compound, space group, system, theory, remark, work function [eV]
rock-salt SeY, -, "(001)-oriented surface, d_slab = 8.5 Å", r2SCAN meta-GGA, doubtful, 2.44
monoclinic Ba3LaO4 (barium lanthanum oxide), "C2/m, #12", "(010)-oriented surface, d_slab = 3.8 Å", DFT (PBEsol), -, 2.19